Formula & Symmetry & System & Functional & Remark & Result \\
\hline
monoclinic NbMo$_{3}$S$_{7}$Se & #8 & neutral Mo-site vacancy (next to 5 S and 1 Se), 24-atom host supercell & DFT-LDA & doubtful: the cell, or its vacuum, may be too small for this result & electronic density of states near the Fermi level (within about 0.4 eV) 0.452 states/eV per atom \\
triclinic SnGe & #2 & neutral Sn-site vacancy (site 2 of 3), 24-atom host supercell & GGA-PBEsol & - & electronic density of states near the Fermi level (within about 0.4 eV) 0.178 states/eV per atom \\
orthorhombic RbI$_{3}$ & #62 & (001) face, 14.7-Å-thick slab & r2SCAN meta-GGA & - & electron affinity 4.18 eV \\
CdGeP$_{2}$ chalcopyrite & - & Zn-for-Ge substitution, 1/8 substitution & r2SCAN meta-GGA & - & a 5.716 angstrom; unit-cell edge length c 10.99 angstrom; average nearest-neighbor distance at the 4-coordinate dopant site 2.354 angstrom; volume change per atom -0.040 % \\
tetragonal NbRhAl$_{2}$ & #123 & (110) face, 6.2-Å-thick slab & HSE06 hybrid DFT & doubtful: it includes the strain energy of another functional's geometry & specific surface energy 2.13 J/m^2 \\
FeSi & - & (110)-oriented film, about 14 Å thick, with manganese in place of the outermost iron & rev-vdW-DF2 & - & work function φ 5.01 eV \\
Cu$_{2}$CrS$_{4}$ & - & Fe-for-Cu substitution in a sheet, 1/8 substitution & r2SCAN+rVV10 & doubtful & total spin magnetic moment of the cell 3 μ_B; largest local spin magnetic moment μ$_{spin}$ 3.105 μ_B \\
trigonal Sc$_{2}$CF$_{2}$ & #164 & 2D slab, 1L & HSE06+D3 & - & cleavage energy E$_{cl}$ 0.36 J/m^2 \\
tetragonal HfRhPtIn & #119 & - & r2SCAN meta-GGA & - & average volume per atom 17.0 Å³ per atom \\
rhombohedral Ba$_{2}$ZnAl & #160 & (11$\bar{2}$0) face, 8.9-Å-thick slab & r2SCAN meta-GGA & - & work function φ 2.59 eV \\
FePt2 & I4/mmm & (001) surface, 17.0 Å film & r2SCAN meta-GGA & - & specific surface energy 1.60 J/m^2 \\
Co$_{2}$Ni$_{3}$As$_{2}$ & - & (010)-oriented film, film thickness ~11 Å, plane indexed on the ordered lattice & N12 & - & electronic density of states near the Fermi level (within about 0.2 eV) 1.012 states/eV per atom; DOS spin polarization near E$_{F}$ -24.46 %; largest local spin magnetic moment μ$_{spin}$ 1.105 μ_B \\